DFT results

Calculations on the reaction C2H2(g) → C2H2* (addition to dangling bonds; one C atom bonds to each site) at neighbouring atoms of two dimers in one row (bare Si and bare Si) on clean Si(001)-(2×1) (2.36 nm² supercell) with r²SCAN+rVV10 (remark: a state with two lone dangling bonds may have a lower, spin-polarized form; other bonds change too) yield a final-state C–Si bond length (shorter of the two bonds formed) of 1.91 Å and a bond length d_C–Si in the reaction product (longer of two new bonds) of 1.91 Å.

With r²SCAN+rVV10, we obtain for the reaction C3H8(g) → CH(CH3)2* + H* (dissociative adsorption; CH(CH3)2 goes to the Si atom and H to the C atom) at an atom of a step's edge and the lower terrace's nearest (bare C and bare Si) on otherwise H-covered 4H-SiC(0001) with bilayer steps (2.62 nm² cell) a product-state bond length of the newly formed C–Si bond of 1.98 Å and a product-state bond length of the newly formed H–C bond of 1.09 Å.